Calculated properties

Within DFT-PBEsol, a film with its surfaces parallel to the (10-10) planes of Ca3Mg3In2Ga (thickness: approx. 14 Å, indexing: ordered cell) is found to have a lattice constant a of 4.241 Å, a lattice constant b of 7.925 Å, a mean distance to the nearest neighbour of 2.988 Å and a height between the outermost atoms of 12.22 Å.
Within DFT-PBEsol, a film with its surfaces parallel to the (11-20) planes of Y2CF2 (thickness: approx. 7 Å, indexing: ordered cell) is found to have a lattice constant a of 6.281 Å, a lattice constant b of 6.328 Å, a mean distance to the nearest neighbour of 2.254 Å and a height between the outermost atoms of 5.529 Å.